{"formula": "sodium antimony disulfide", "sg": "P4/mmm", "xc": "r2SCAN+D3(BJ)", "remark": "doubtful: it includes the strain energy of another functional's geometry", "relative energy E_rel (reference: C2/m structure) [meV/atom]": 104.0}
{"formula": "indium antimonide-I", "xc": "DFT (LDA)", "remark": "doubtful: it includes the strain energy of another functional's geometry", "relative energy E_rel (reference: C2/m structure) [meV/atom]": -157.7}
{"formula": "AsSb", "sg": "P6_3mc", "xc": "RPA@r2SCAN", "relative energy E_rel (reference: C2/m structure) [meV/atom]": 252.1}
{"formula": "chromium diarsenide", "sg": "Pa-3", "xc": "rSCAN", "remark": "doubtful: it includes the strain energy of another functional's geometry", "relative energy E_rel (reference: C2/m structure) [meV/atom]": -28.76}